Calculated properties

monoclinic Ga2S3 (space group Cc, No. 9) was studied in DFT (PBE), where its shear modulus (Hill average) equals 22.42 GPa, its Young's modulus (Hill average) equals 53.98 GPa, its longitudinal speed of sound in a polycrystal equals 4.196 km/s, its transverse speed of sound in a polycrystal equals 2.559 km/s and its elastic Debye temperature equals 296.5 K.

Sb substituting for Mo (Sb_{Mo}) in MoTaS3Se (space group P3m1, No. 156) (1 of 4 replaced) was studied in PBE+D3(BJ), where its density of states within about 0.4 eV of the Fermi level equals 0.458 states/eV per atom.